First-principles data

| crystal | system | functional | remark | phonon thermal conductivity normal to the c-axis at 300 K [W m⁻¹ K⁻¹] | c-axis lattice thermal conductivity κL at 300 K [W m⁻¹ K⁻¹] |
|---|---|---|---|---|---|
| 4H-SiC | cobalt in an interstitial position, polytype 4H, +1 charge state, 2 unpaired electrons, without free-carrier scattering, defect density 1×10^20 cm^-3 | r²SCAN + T-matrix and Boltzmann transport | this method missed its lab check on dopants that give free carriers; the defect's scattering is probably a little low; leaves out scattering by the defect's spin or reorientation | 202 | 175 |